Calculated properties

DFT (r2SCAN) gives ScMgZr2N (space group No. 123) a wavelength (dip in reflectance) of 620 nm and a reflectance (dip in reflectance) of 46 %. DFT (r2SCAN) predicts that Y4CTe2Se (space group No. 10) has a wavelength (dip in reflectance) of 450 nm and a reflectance (dip in reflectance) of 25 %. DFT (r2SCAN) gives SrMgPdGe2 (space group No. 119) a wavelength (dip in reflectance) of 740 nm and a reflectance (dip in reflectance) of 35 %. r²SCAN+rVV10 gives Ba4SnTeBr2 (space group No. 10) a wavelength (dip in reflectance) of 440 nm and a reflectance (dip in reflectance) of 18 %. DFT (r2SCAN) gives HfNbIr2 (space group P4/mmm) a wavelength (dip in reflectance) of 710 nm and a reflectance (dip in reflectance) of 47 %. DFT (r2SCAN) gives Co7Pd (space group No. 225) a wavelength (dip in reflectance) of 520 nm and a reflectance (dip in reflectance) of 59 %. DFT (r2SCAN) predicts that La5CS4 (space group No. 87) has a wavelength (dip in reflectance) of 540 nm and a reflectance (dip in reflectance) of 15 %. DFT (r2SCAN) predicts that FeIr4Ga3 (space group P4/mmm) has a wavelength (dip in reflectance) of 390 nm and a reflectance (dip in reflectance) of 47 %.